Relaxed structures from a DFT study of the reaction InMe3 → InMe2* + Me* (dissociative adsorption) on bare monoclinic WO3(001)

They can include metastable forms and reference structures, such as a clean host or a free molecule. Learned potentials proposed many of the starting structures, and made any amorphous part.

A slab (C3H9InO96W32), relaxed in r2SCAN+rVV10 with the first 64 atoms held:
141
Lattice="10.4162 0 0 -0.0416 10.4161 0 0 0 32.5" pbc="T T F"
O 4.424 1.112 6
O 9.318 1.441 6.007
O 9.612 6.32 6
O 4.089 6.649 6.007
W 4.149 1.048 7.661
W 9.277 1.123 7.662
O 8.126 4.812 7.746
O 2.88 4.854 7.699
W 4.048 6.331 7.662
W 9.336 6.256 7.661
O 2.897 10.02 7.746
O 8.067 10.062 7.699
O 2.665 2.281 7.782
O 5.561 5.127 7.781
O 7.852 7.489 7.782
O 0.332 10.335 7.781
O 7.856 2.3 8.171
O 0.109 2.528 8.24
O 5.28 2.561 8.194
O 0.368 5.108 8.168
O 2.628 7.508 8.171
O 5.297 7.737 8.24
O 0.051 7.769 8.194
O 5.555 10.316 8.168
W 1.564 3.659 8.407
W 6.673 3.763 8.408
W 6.751 8.867 8.407
W 1.444 8.971 8.408
O 9.296 0.739 9.964
O 3.805 1.02 9.976
O 4.067 5.947 9.964
O 8.992 6.228 9.976
O 1.916 3.687 10.095
O 6.723 4.072 10.104
O 7.103 8.895 10.095
O 1.494 9.28 10.104
W 4.215 0.994 11.665
W 9.344 1.102 11.664
O 0.459 2.131 11.727
O 5.624 2.179 11.666
O 8.207 2.538 11.728
O 0.05 4.708 11.725
W 9.402 6.202 11.665
W 4.115 6.31 11.664
O 5.646 7.339 11.727
O 0.395 7.387 11.666
O 2.979 7.746 11.728
O 5.237 9.916 11.725
O 3.039 2.491 12.233
O 5.211 4.751 12.222
O 2.626 5.152 12.223
O 8.226 7.699 12.233
O -0.018 9.959 12.222
O 7.813 10.36 12.223
W 1.601 3.622 12.293
W 6.707 3.693 12.293
O 7.883 5.107 12.284
W 6.788 8.83 12.293
W 1.478 8.902 12.293
O 2.654 10.315 12.284
O 4.554 1.029 13.857
O 9.432 1.367 13.868
O 9.741 6.237 13.857
O 4.203 6.575 13.868
O 6.741 3.252 13.977
O 1.21 3.589 13.99
O 1.502 8.464 13.976
O 6.397 8.798 13.989
W 4.151 0.977 15.549
W 9.462 0.931 15.558
O 2.721 2.125 15.622
O 3.076 4.714 15.558
O 8.327 4.676 15.628
O 5.744 5.09 15.608
W 4.235 6.136 15.551
W 9.346 6.195 15.554
O 7.914 7.338 15.622
O 3.09 9.871 15.597
O 8.258 9.933 15.564
O 0.512 10.303 15.643
O 7.968 2.094 16.121
O 5.289 2.488 16.113
O 0.502 5.132 16.105
O 2.734 7.292 16.1
O 0.064 7.706 16.12
O 5.678 10.334 16.11
O 0.134 2.457 16.18
W 6.807 3.516 16.167
W 1.547 3.624 16.174
O 5.322 7.657 16.176
W 1.589 8.723 16.183
W 6.734 8.829 16.179
O 3.839 0.877 17.727
O 4.225 5.792 17.723
O 9.453 0.578 17.768
O 9.084 6.144 17.763
O 1.957 3.612 17.872
O 6.822 3.899 17.863
O 7.15 8.809 17.866
O 1.663 9.072 17.884
W 4.201 0.887 19.414
W 4.289 6.114 19.419
W 9.508 0.905 19.468
W 9.397 6.12 19.461
O 0.506 2.075 19.619
O 5.629 2.07 19.596
O 8.29 2.367 19.565
O 5.707 7.261 19.62
O 5.346 9.894 19.643
O 0.158 4.678 19.667
O 0.45 7.268 19.654
O 3.119 7.563 19.714
O 3.121 2.351 20.019
O 0.147 9.898 20.037
W 6.848 3.49 20.118
W 1.689 3.567 20.123
O 5.337 4.706 20.069
O 8.005 4.99 20.054
O 2.8 5.057 20.051
O 8.321 7.562 20.072
O 7.984 10.253 20.086
W 1.631 8.699 20.196
W 6.863 8.77 20.176
O 2.813 10.206 20.151
H 8.99 1.905 21.604
O 6.88 3.182 21.781
O 1.435 3.511 21.816
O 6.54 8.712 21.832
O 1.602 8.426 21.86
H 10.175 5.726 22.042
H 0.101 1.075 22.17
C 9.582 1.561 22.454
H 8.456 5.395 22.461
C 9.48 5.403 22.831
H 8.974 0.87 23.035
In 10.161 3.426 23.488
H 9.561 6.134 23.635
H 1.432 2.292 25.327
C 0.835 3.204 25.344
H 1.491 4.06 25.499
H 0.14 3.147 26.182

A slab (C3H9InO96W32), relaxed in r2SCAN+rVV10 with the first 64 atoms held:
141
Lattice="10.4162 0 0 -0.0416 10.4161 0 0 0 32.5" pbc="T T F"
O 4.424 1.112 6
O 9.318 1.441 6.007
O 9.612 6.32 6
O 4.089 6.649 6.007
W 4.149 1.048 7.661
W 9.277 1.123 7.662
O 8.126 4.812 7.746
O 2.88 4.854 7.699
W 4.048 6.331 7.662
W 9.336 6.256 7.661
O 2.897 10.02 7.746
O 8.067 10.062 7.699
O 2.665 2.281 7.782
O 5.561 5.127 7.781
O 7.852 7.489 7.782
O 0.332 10.335 7.781
O 7.856 2.3 8.171
O 0.109 2.528 8.24
O 5.28 2.561 8.194
O 0.368 5.108 8.168
O 2.628 7.508 8.171
O 5.297 7.737 8.24
O 0.051 7.769 8.194
O 5.555 10.316 8.168
W 1.564 3.659 8.407
W 6.673 3.763 8.408
W 6.751 8.867 8.407
W 1.444 8.971 8.408
O 9.296 0.739 9.964
O 3.805 1.02 9.976
O 4.067 5.947 9.964
O 8.992 6.228 9.976
O 1.916 3.687 10.095
O 6.723 4.072 10.104
O 7.103 8.895 10.095
O 1.494 9.28 10.104
W 4.215 0.994 11.665
W 9.344 1.102 11.664
O 0.459 2.131 11.727
O 5.624 2.179 11.666
O 8.207 2.538 11.728
O 0.05 4.708 11.725
W 9.402 6.202 11.665
W 4.115 6.31 11.664
O 5.646 7.339 11.727
O 0.395 7.387 11.666
O 2.979 7.746 11.728
O 5.237 9.916 11.725
O 3.039 2.491 12.233
O 5.211 4.751 12.222
O 2.626 5.152 12.223
O 8.226 7.699 12.233
O -0.018 9.959 12.222
O 7.813 10.36 12.223
W 1.601 3.622 12.293
W 6.707 3.693 12.293
O 7.883 5.107 12.284
W 6.788 8.83 12.293
W 1.478 8.902 12.293
O 2.654 10.315 12.284
O 4.554 1.029 13.857
O 9.432 1.367 13.868
O 9.741 6.237 13.857
O 4.203 6.575 13.868
O 6.737 3.255 13.976
O 1.209 3.592 13.99
O 1.505 8.467 13.978
O 6.39 8.801 13.987
W 4.236 6.132 15.55
W 9.335 6.2 15.549
W 9.458 0.93 15.558
W 4.151 0.989 15.55
O 2.72 2.131 15.622
O 3.072 4.713 15.559
O 8.322 4.676 15.617
O 5.746 5.09 15.62
O 7.906 7.344 15.607
O 3.091 9.881 15.613
O 8.252 9.931 15.563
O 0.507 10.299 15.653
O 7.964 2.093 16.107
O 5.291 2.497 16.118
O 0.49 5.134 16.11
O 2.734 7.284 16.093
O 0.062 7.704 16.122
O 5.674 10.34 16.11
O 0.131 2.456 16.176
W 6.814 3.519 16.182
W 1.539 3.629 16.176
O 5.314 7.657 16.175
W 1.592 8.718 16.175
W 6.724 8.834 16.177
O 3.861 0.926 17.75
O 4.234 5.762 17.734
O 9.019 6.143 17.739
O 9.418 0.604 17.762
O 1.944 3.618 17.873
O 6.862 3.884 17.882
O 7.128 8.811 17.866
O 1.684 9.05 17.878
W 4.177 0.958 19.445
W 4.306 6.06 19.433
W 9.358 6.174 19.43
W 9.52 0.86 19.473
O 0.515 2.049 19.614
O 5.652 2.071 19.639
O 0.45 7.238 19.611
O 5.696 7.25 19.637
O 8.325 2.355 19.657
O 0.13 4.687 19.666
O 3.127 7.528 19.725
O 5.32 9.909 19.699
O 0.15 9.841 19.938
O 3.095 2.365 20.025
O 8.307 7.575 20.04
W 1.609 3.598 20.125
O 5.363 4.684 20.078
O 2.799 5.035 20.072
O 8.042 4.997 20.141
O 2.801 10.192 20.118
O 7.976 10.239 20.073
W 6.908 3.475 20.182
W 1.674 8.676 20.158
W 6.794 8.801 20.177
H 9.615 1.926 21.714
O 6.891 3.175 21.841
O 1.351 3.51 21.815
O 1.577 8.434 21.828
O 6.547 8.709 21.843
H 10.055 0.172 22.024
C 9.767 1.13 22.453
H 2.977 0.112 22.727
H 3.616 1.779 22.667
H 8.835 1.017 23.006
C 3.039 1.061 23.258
In 1.067 1.912 23.614
H 3.568 0.905 24.198
H 10.238 3.959 24.924
C 0.586 3.249 25.243
H 1.468 3.796 25.572
H 0.193 2.682 26.088

A slab (C3H9InO96W32), relaxed in r2SCAN+rVV10 with the first 64 atoms held:
141
Lattice="10.4162 0 0 -0.0416 10.4161 0 0 0 32.5" pbc="T T F"
O 4.424 1.112 6
O 9.318 1.441 6.007
O 9.612 6.32 6
O 4.089 6.649 6.007
W 4.149 1.048 7.661
W 9.277 1.123 7.662
O 8.126 4.812 7.746
O 2.88 4.854 7.699
W 4.048 6.331 7.662
W 9.336 6.256 7.661
O 2.897 10.02 7.746
O 8.067 10.062 7.699
O 2.665 2.281 7.782
O 5.561 5.127 7.781
O 7.852 7.489 7.782
O 0.332 10.335 7.781
O 7.856 2.3 8.171
O 0.109 2.528 8.24
O 5.28 2.561 8.194
O 0.368 5.108 8.168
O 2.628 7.508 8.171
O 5.297 7.737 8.24
O 0.051 7.769 8.194
O 5.555 10.316 8.168
W 1.564 3.659 8.407
W 6.673 3.763 8.408
W 6.751 8.867 8.407
W 1.444 8.971 8.408
O 9.296 0.739 9.964
O 3.805 1.02 9.976
O 4.067 5.947 9.964
O 8.992 6.228 9.976
O 1.916 3.687 10.095
O 6.723 4.072 10.104
O 7.103 8.895 10.095
O 1.494 9.28 10.104
W 4.215 0.994 11.665
W 9.344 1.102 11.664
O 0.459 2.131 11.727
O 5.624 2.179 11.666
O 8.207 2.538 11.728
O 0.05 4.708 11.725
W 9.402 6.202 11.665
W 4.115 6.31 11.664
O 5.646 7.339 11.727
O 0.395 7.387 11.666
O 2.979 7.746 11.728
O 5.237 9.916 11.725
O 3.039 2.491 12.233
O 5.211 4.751 12.222
O 2.626 5.152 12.223
O 8.226 7.699 12.233
O -0.018 9.959 12.222
O 7.813 10.36 12.223
W 1.601 3.622 12.293
W 6.707 3.693 12.293
O 7.883 5.107 12.284
W 6.788 8.83 12.293
W 1.478 8.902 12.293
O 2.654 10.315 12.284
O 4.554 1.029 13.857
O 9.432 1.367 13.868
O 9.741 6.237 13.857
O 4.203 6.575 13.868
O 6.741 3.256 13.977
O 1.217 3.589 13.992
O 1.513 8.465 13.977
O 6.398 8.799 13.987
W 9.471 0.921 15.55
W 4.165 0.989 15.557
O 2.731 2.131 15.649
O 3.079 4.719 15.588
O 8.332 4.674 15.617
O 5.751 5.093 15.628
W 4.245 6.137 15.554
W 9.344 6.203 15.551
O 7.907 7.338 15.626
O 3.103 9.883 15.625
O 8.269 9.918 15.568
O 0.525 10.302 15.627
O 7.969 2.078 16.107
O 5.3 2.502 16.123
O 0.496 5.137 16.096
O 2.738 7.292 16.106
O 0.065 7.711 16.112
O 5.696 10.348 16.095
O 0.127 2.455 16.162
W 6.832 3.513 16.176
W 1.537 3.627 16.175
O 5.315 7.67 16.164
W 1.598 8.722 16.181
W 6.733 8.834 16.185
O 9.471 0.559 17.74
O 4.261 5.825 17.748
O 3.92 0.888 17.766
O 9.062 6.148 17.752
O 1.884 3.613 17.882
O 6.908 3.877 17.875
O 7.113 8.816 17.881
O 1.653 9.068 17.884
W 9.511 0.825 19.445
W 9.371 6.202 19.449
W 4.202 0.981 19.469
W 4.297 6.051 19.458
O 5.703 2.068 19.592
O 0.461 7.264 19.634
O 0.494 2.039 19.714
O 8.368 2.346 19.69
O 5.701 7.248 19.732
O 3.136 7.556 19.725
O 0.122 4.703 19.762
O 5.332 9.909 19.766
O 3.106 2.403 19.929
O 5.375 4.651 19.997
O 2.781 5.038 19.993
O 0.143 9.876 20.047
W 1.589 3.583 20.137
O 8.038 5.017 20.129
O 8.319 7.594 20.053
O 2.797 10.218 20.11
O 7.991 10.254 20.089
W 6.934 3.483 20.156
W 1.703 8.691 20.187
W 6.775 8.79 20.222
H 4.869 1.756 21.846
O 6.868 3.211 21.823
O 1.507 3.509 21.848
O 1.648 8.425 21.853
O 6.588 8.727 21.895
H 3.276 0.988 22.271
H 5.042 5.377 22.318
H 3.329 5.938 22.307
C 4.136 1.554 22.633
C 4.112 5.437 22.885
H 4.639 0.956 23.395
In 3.391 3.451 23.458
H 4.291 6.042 23.774
H 1.45 2.471 25.119
C 2.188 3.262 25.254
H 1.677 4.199 25.474
H 2.824 3.001 26.101

A slab (C3H9InO96W32), relaxed in r2SCAN+rVV10 with the first 64 atoms held:
141
Lattice="10.4162 0 0 -0.0416 10.4161 0 0 0 32.5" pbc="T T F"
O 4.424 1.112 6
O 9.318 1.441 6.007
O 9.612 6.32 6
O 4.089 6.649 6.007
W 4.149 1.048 7.661
W 9.276 1.123 7.662
O 8.126 4.812 7.746
O 2.88 4.854 7.699
W 4.048 6.331 7.662
W 9.336 6.256 7.661
O 2.897 10.02 7.746
O 8.067 10.062 7.699
O 2.665 2.281 7.782
O 5.56 5.126 7.781
O 7.852 7.489 7.782
O 0.332 10.335 7.781
O 7.856 2.3 8.171
O 0.109 2.528 8.24
O 5.28 2.56 8.194
O 0.368 5.108 8.168
O 2.628 7.508 8.171
O 5.297 7.736 8.24
O 0.051 7.768 8.194
O 5.555 10.316 8.168
W 1.564 3.659 8.407
W 6.672 3.763 8.408
W 6.751 8.867 8.407
W 1.444 8.971 8.408
O 9.296 0.739 9.964
O 3.805 1.02 9.976
O 4.067 5.947 9.964
O 8.992 6.228 9.976
O 1.916 3.687 10.095
O 6.723 4.072 10.104
O 7.103 8.895 10.095
O 1.494 9.28 10.104
W 4.214 0.994 11.665
W 9.344 1.102 11.664
O 0.459 2.131 11.727
O 5.624 2.179 11.666
O 8.207 2.538 11.728
O 0.05 4.708 11.725
W 9.402 6.202 11.665
W 4.115 6.31 11.664
O 5.646 7.339 11.727
O 0.395 7.387 11.666
O 2.978 7.746 11.728
O 5.237 9.916 11.725
O 3.039 2.491 12.233
O 5.211 4.751 12.222
O 2.626 5.152 12.223
O 8.226 7.699 12.233
O -0.018 9.959 12.222
O 7.813 10.36 12.223
W 1.601 3.622 12.293
W 6.707 3.694 12.293
O 7.883 5.107 12.284
W 6.788 8.83 12.293
W 1.478 8.902 12.293
O 2.654 10.315 12.284
O 4.554 1.029 13.857
O 9.432 1.367 13.868
O 9.741 6.237 13.857
O 4.203 6.575 13.868
O 6.735 3.258 13.977
O 1.202 3.587 13.988
O 1.506 8.466 13.979
O 6.391 8.788 13.987
W 9.45 0.919 15.549
O 8.251 9.92 15.54
W 4.16 0.983 15.55
O 2.722 2.123 15.603
O 3.068 4.718 15.554
O 8.325 4.672 15.616
O 5.741 5.092 15.628
W 4.228 6.131 15.551
W 9.35 6.189 15.56
O 7.919 7.336 15.635
O 3.095 9.878 15.608
O 0.509 10.297 15.633
O 7.961 2.088 16.105
O 5.291 2.498 16.121
O 0.497 5.121 16.119
O 2.737 7.299 16.11
O 0.074 7.702 16.132
O 5.685 10.337 16.097
O 0.127 2.441 16.183
W 6.815 3.52 16.178
W 1.541 3.604 16.168
O 5.317 7.655 16.18
W 1.591 8.729 16.177
W 6.727 8.822 16.179
O 9.396 0.543 17.716
O 3.877 0.909 17.734
O 4.215 5.783 17.746
O 1.986 3.557 17.849
O 9.057 6.122 17.773
O 6.872 3.888 17.876
O 7.12 8.823 17.872
O 1.667 9.108 17.881
W 4.25 0.95 19.419
W 9.448 0.868 19.41
W 4.237 6.075 19.447
O 0.174 4.649 19.544
W 9.453 6.145 19.464
O 0.461 7.313 19.515
O 0.493 2.005 19.617
O 5.676 2.09 19.566
O 8.327 2.345 19.643
O 5.656 7.258 19.678
O 3.082 7.552 19.677
O 5.339 9.912 19.713
O 2.78 5.008 20.039
O 8.296 7.563 20.017
O 0.121 9.893 20.024
O 3.131 2.328 20.069
W 1.623 3.508 20.119
O 5.357 4.694 20.065
O 8.054 4.983 20.132
W 1.654 8.763 20.123
O 2.818 10.209 20.123
O 7.984 10.239 20.101
W 6.889 3.545 20.169
W 6.826 8.73 20.189
H 0.291 5.892 21.436
O 6.859 3.19 21.82
O 1.306 3.497 21.78
O 1.591 8.44 21.804
O 6.581 8.666 21.858
H 9.478 7.049 22.157
C 10.098 6.165 22.296
H 3.832 6.803 22.398
H 3.316 5.099 22.59
H 9.528 5.311 22.652
C 3.368 6.073 23.074
In 1.386 6.83 23.569
H 4.007 5.997 23.954
H 0.561 9.03 24.91
C 0.838 8.039 25.272
H -0.025 7.608 25.778
H 1.656 8.14 25.983

A slab (C3H9InO96W32), relaxed in r2SCAN+rVV10 with the first 64 atoms held:
141
Lattice="10.4162 0 0 -0.0416 10.4161 0 0 0 32.5" pbc="T T F"
O 4.424 1.112 6
O 9.318 1.441 6.007
O 9.612 6.32 6
O 4.089 6.649 6.007
W 4.149 1.048 7.661
W 9.277 1.123 7.662
O 8.126 4.812 7.746
O 2.88 4.854 7.699
W 4.048 6.331 7.662
W 9.336 6.256 7.661
O 2.897 10.02 7.746
O 8.067 10.062 7.699
O 2.665 2.281 7.782
O 5.561 5.127 7.781
O 7.852 7.489 7.782
O 0.332 10.335 7.781
O 7.856 2.3 8.171
O 0.109 2.528 8.24
O 5.28 2.561 8.194
O 0.368 5.108 8.168
O 2.628 7.508 8.171
O 5.297 7.737 8.24
O 0.051 7.769 8.194
O 5.555 10.316 8.168
W 1.564 3.659 8.407
W 6.673 3.763 8.408
W 6.751 8.867 8.407
W 1.444 8.971 8.408
O 9.296 0.739 9.964
O 3.805 1.02 9.976
O 4.067 5.947 9.964
O 8.992 6.228 9.976
O 1.916 3.687 10.095
O 6.723 4.072 10.104
O 7.103 8.895 10.095
O 1.494 9.28 10.104
W 4.215 0.994 11.665
W 9.344 1.102 11.664
O 0.459 2.131 11.727
O 5.624 2.179 11.666
O 8.207 2.538 11.728
O 0.05 4.708 11.725
W 9.402 6.202 11.665
W 4.115 6.31 11.664
O 5.646 7.339 11.727
O 0.395 7.387 11.666
O 2.979 7.746 11.728
O 5.237 9.916 11.725
O 3.039 2.491 12.233
O 5.211 4.751 12.222
O 2.626 5.152 12.223
O 8.226 7.699 12.233
O -0.018 9.959 12.222
O 7.813 10.36 12.223
W 1.601 3.622 12.293
W 6.707 3.693 12.293
O 7.883 5.107 12.284
W 6.788 8.83 12.293
W 1.478 8.902 12.293
O 2.654 10.315 12.284
O 4.554 1.029 13.857
O 9.432 1.367 13.868
O 9.741 6.237 13.857
O 4.203 6.575 13.868
O 6.732 3.248 13.974
O 1.205 3.595 13.989
O 1.511 8.444 13.975
O 6.389 8.806 13.987
W 4.14 0.982 15.545
O 3.066 4.706 15.505
W 4.236 6.123 15.543
W 9.312 6.194 15.542
W 9.48 0.919 15.588
O 2.715 2.12 15.622
O 8.314 4.668 15.585
O 5.742 5.093 15.587
O 7.891 7.342 15.58
O 3.105 9.861 15.586
O 8.261 9.93 15.603
O 0.534 10.295 15.567
O 7.962 2.106 16.128
O 5.282 2.495 16.109
W 1.541 3.652 16.149
O 0.492 5.148 16.104
O 2.714 7.281 16.1
O 0.049 7.716 16.115
W 1.579 8.715 16.127
O 5.682 10.339 16.11
O 0.148 2.481 16.156
W 6.805 3.508 16.166
O 5.294 7.657 16.161
W 6.712 8.828 16.168
O 9.562 0.648 17.741
O 3.888 0.894 17.723
O 4.182 5.707 17.684
O 8.987 6.121 17.683
O 1.655 9.133 17.833
O 1.997 3.667 17.851
O 6.804 3.939 17.856
O 7.088 8.738 17.863
W 4.261 0.924 19.406
W 4.114 6.128 19.359
W 9.432 6.144 19.352
O 0.459 7.26 19.388
O 3.147 7.666 19.394
W 9.242 0.959 19.508
O 0.54 2.068 19.523
O 8.267 2.476 19.524
O 5.688 2.062 19.579
O 0.102 4.678 19.56
O 5.658 7.186 19.717
O 5.276 9.851 19.679
W 1.574 8.846 19.95
O 0.079 9.812 19.908
O 7.82 10.256 19.903
O 3.182 2.414 20.003
W 1.604 3.424 19.988
O 8.34 7.596 20.027
W 6.777 3.651 20.129
O 5.241 4.697 20.06
O 7.976 5.071 20.084
O 2.669 5.207 20.084
W 6.784 8.639 20.142
O 2.756 10.288 20.11
O 1.646 8.202 21.574
C 9.692 1.101 21.669
O 1.379 3.58 21.696
O 6.836 3.274 21.78
O 6.594 8.69 21.824
H 0.334 1.095 21.918
H 9.242 2.029 22.038
H 9.594 6.883 22.069
H 9.205 0.255 22.16
H 9.591 5.077 22.2
In 1.744 5.984 22.306
H 4.317 6.768 22.391
C 10.041 6.007 22.544
H 4.229 5.007 22.685
C 3.781 5.972 22.915
H 9.837 6.1 23.613
H 3.868 6.168 23.983

A slab (C3H9InO96W32), relaxed in r2SCAN+rVV10 with the first 64 atoms held:
141
Lattice="10.4162 0 0 -0.0416 10.4161 0 0 0 32.5" pbc="T T F"
O 4.424 1.112 6
O 9.318 1.441 6.007
O 9.612 6.32 6
O 4.089 6.649 6.007
W 4.149 1.048 7.661
W 9.277 1.123 7.662
O 8.126 4.812 7.746
O 2.88 4.854 7.699
W 4.048 6.331 7.662
W 9.336 6.256 7.661
O 2.897 10.02 7.746
O 8.067 10.062 7.699
O 2.665 2.281 7.782
O 5.561 5.127 7.781
O 7.852 7.489 7.782
O 0.332 10.335 7.781
O 7.856 2.3 8.171
O 0.109 2.528 8.24
O 5.28 2.561 8.194
O 0.368 5.108 8.168
O 2.628 7.508 8.171
O 5.297 7.737 8.24
O 0.051 7.769 8.194
O 5.555 10.316 8.168
W 1.564 3.659 8.407
W 6.673 3.763 8.408
W 6.751 8.867 8.407
W 1.444 8.971 8.408
O 9.296 0.739 9.964
O 3.805 1.02 9.976
O 4.067 5.947 9.964
O 8.992 6.228 9.976
O 1.916 3.687 10.095
O 6.723 4.072 10.104
O 7.103 8.895 10.095
O 1.494 9.28 10.104
W 4.215 0.994 11.665
W 9.344 1.102 11.664
O 0.459 2.131 11.727
O 5.624 2.179 11.666
O 8.207 2.538 11.728
O 0.05 4.708 11.725
W 9.402 6.202 11.665
W 4.115 6.31 11.664
O 5.646 7.339 11.727
O 0.395 7.387 11.666
O 2.979 7.746 11.728
O 5.237 9.916 11.725
O 3.039 2.491 12.233
O 5.211 4.751 12.222
O 2.626 5.152 12.223
O 8.226 7.699 12.233
O -0.018 9.959 12.222
O 7.813 10.36 12.223
W 1.601 3.622 12.293
W 6.707 3.693 12.293
O 7.883 5.107 12.284
W 6.788 8.83 12.293
W 1.478 8.902 12.293
O 2.654 10.315 12.284
O 4.554 1.029 13.857
O 9.432 1.367 13.868
O 9.741 6.237 13.857
O 4.203 6.575 13.868
O 6.732 3.242 13.973
O 1.203 3.601 13.989
O 1.509 8.451 13.976
O 6.387 8.804 13.987
W 4.134 0.983 15.544
O 3.066 4.703 15.495
W 4.245 6.114 15.539
W 9.315 6.201 15.543
W 9.476 0.913 15.587
O 2.713 2.121 15.606
O 8.326 4.669 15.592
O 5.751 5.084 15.568
O 7.889 7.338 15.587
O 3.098 9.858 15.585
O 8.256 9.92 15.604
O 0.526 10.295 15.611
O 7.954 2.094 16.097
O 0.148 2.487 16.14
O 5.279 2.49 16.123
W 6.811 3.499 16.149
W 1.536 3.654 16.138
O 0.494 5.152 16.113
O 2.723 7.269 16.116
O 0.053 7.715 16.112
W 1.592 8.703 16.15
O 5.671 10.333 16.115
O 5.295 7.645 16.162
W 6.708 8.828 16.173
O 9.503 0.694 17.737
O 3.834 0.87 17.715
O 4.222 5.634 17.674
O 9.003 6.156 17.709
O 2.006 3.652 17.843
O 6.861 3.926 17.839
O 7.066 8.736 17.872
O 1.663 9.097 17.856
W 4.232 0.965 19.39
W 4.252 5.91 19.379
W 9.396 6.168 19.389
O 3.181 7.599 19.425
O 0.61 1.975 19.508
O 5.717 2.002 19.461
O 8.356 2.361 19.503
O 0.12 4.648 19.546
O 0.478 7.218 19.513
W 9.445 0.655 19.557
O 5.633 7.152 19.732
O 5.264 9.843 19.725
W 1.54 3.424 19.937
O 7.87 10.173 19.945
O 3.201 2.411 19.968
W 7.011 3.434 20.046
O 5.325 4.577 19.962
O 8.298 7.563 20.017
W 1.804 8.663 20.008
O 0.14 9.718 19.951
O 8.038 5.005 20.104
O 2.712 5.182 20.092
O 2.774 10.238 20.141
W 6.703 8.652 20.158
C 9.648 1.276 21.663
O 6.897 3.084 21.703
O 1.401 3.554 21.665
O 1.801 8.145 21.662
O 6.55 8.659 21.843
H 9.395 2.311 21.878
H 0.247 1.083 22.015
H 9.743 6.928 22.13
H 8.957 0.631 22.217
H 9.598 5.125 22.176
In 1.805 5.823 22.355
H 4.372 6.611 22.447
C 10.108 6.001 22.576
H 4.292 4.838 22.669
C 3.846 5.792 22.946
H 9.881 6.054 23.642
H 3.948 5.943 24.02

A slab (C3H9InO96W32), relaxed in r2SCAN+rVV10 with the first 64 atoms held:
141
Lattice="10.4162 0 0 -0.0416 10.4161 0 0 0 32.5" pbc="T T F"
O 4.424 1.112 6
O 9.318 1.441 6.007
O 9.612 6.32 6
O 4.089 6.649 6.007
W 4.149 1.048 7.661
W 9.276 1.123 7.662
O 8.126 4.812 7.746
O 2.88 4.854 7.699
W 4.048 6.331 7.662
W 9.336 6.256 7.661
O 2.897 10.02 7.746
O 8.067 10.062 7.699
O 2.665 2.281 7.782
O 5.56 5.126 7.781
O 7.852 7.489 7.782
O 0.332 10.335 7.781
O 7.856 2.3 8.171
O 0.109 2.528 8.24
O 5.28 2.56 8.194
O 0.368 5.108 8.168
O 2.628 7.508 8.171
O 5.297 7.736 8.24
O 0.051 7.768 8.194
O 5.555 10.316 8.168
W 1.564 3.659 8.407
W 6.672 3.763 8.408
W 6.751 8.867 8.407
W 1.444 8.971 8.408
O 9.296 0.739 9.964
O 3.805 1.02 9.976
O 4.067 5.947 9.964
O 8.992 6.228 9.976
O 1.916 3.687 10.095
O 6.723 4.072 10.104
O 7.103 8.895 10.095
O 1.494 9.28 10.104
W 4.214 0.994 11.665
W 9.344 1.102 11.664
O 0.459 2.131 11.727
O 5.624 2.179 11.666
O 8.207 2.538 11.728
O 0.05 4.708 11.725
W 9.402 6.202 11.665
W 4.115 6.31 11.664
O 5.646 7.339 11.727
O 0.395 7.387 11.666
O 2.978 7.746 11.728
O 5.237 9.916 11.725
O 3.039 2.491 12.233
O 5.211 4.751 12.222
O 2.626 5.152 12.223
O 8.226 7.699 12.233
O -0.018 9.959 12.222
O 7.813 10.36 12.223
W 1.601 3.622 12.293
W 6.707 3.694 12.293
O 7.883 5.107 12.284
W 6.788 8.83 12.293
W 1.478 8.902 12.293
O 2.654 10.315 12.284
O 4.554 1.029 13.857
O 9.432 1.367 13.868
O 9.741 6.237 13.857
O 4.203 6.575 13.868
O 6.733 3.242 13.973
O 1.202 3.603 13.989
O 1.51 8.449 13.976
O 6.387 8.805 13.987
W 4.132 0.985 15.544
O 3.066 4.704 15.495
W 4.247 6.113 15.539
W 9.314 6.202 15.543
W 9.479 0.913 15.587
O 2.712 2.122 15.602
O 8.326 4.669 15.593
O 5.752 5.084 15.565
O 7.888 7.339 15.586
O 3.098 9.857 15.584
O 8.256 9.921 15.605
O 0.527 10.293 15.608
O 7.955 2.093 16.099
O 0.148 2.486 16.141
O 5.28 2.49 16.123
W 6.812 3.498 16.148
W 1.535 3.655 16.137
O 0.493 5.152 16.116
O 2.723 7.268 16.118
O 0.053 7.715 16.111
W 1.594 8.702 16.149
O 5.669 10.334 16.117
O 5.296 7.646 16.162
W 6.707 8.831 16.174
O 9.509 0.689 17.736
O 3.825 0.876 17.713
O 4.229 5.631 17.673
O 8.999 6.162 17.709
O 2.007 3.651 17.842
O 6.864 3.926 17.839
O 7.064 8.737 17.873
O 1.662 9.097 17.855
W 4.224 0.98 19.388
O 5.723 1.997 19.447
W 4.261 5.905 19.378
W 9.386 6.183 19.39
O 3.188 7.596 19.414
O 0.618 1.972 19.51
O 8.364 2.357 19.49
O 0.121 4.648 19.55
O 0.484 7.211 19.512
W 9.455 0.65 19.557
O 5.639 7.15 19.737
O 5.266 9.848 19.734
W 1.527 3.437 19.935
O 7.879 10.168 19.945
O 3.205 2.416 19.964
W 7.019 3.428 20.035
O 5.333 4.572 19.959
O 8.299 7.566 20.014
W 1.814 8.657 20.004
O 0.148 9.714 19.955
O 8.046 4.999 20.103
O 2.721 5.181 20.092
O 2.78 10.233 20.137
W 6.69 8.665 20.159
C 9.645 1.283 21.66
O 6.901 3.071 21.69
O 1.408 3.555 21.666
O 1.816 8.136 21.657
O 6.551 8.666 21.845
H 9.402 2.322 21.865
H 0.241 1.083 22.017
H 9.757 6.935 22.143
H 8.945 0.65 22.216
H 9.605 5.132 22.172
In 1.814 5.819 22.361
H 4.381 6.609 22.456
C 10.118 6.002 22.581
H 4.303 4.833 22.66
C 3.857 5.784 22.948
H 9.889 6.046 23.647
H 3.961 5.924 24.023
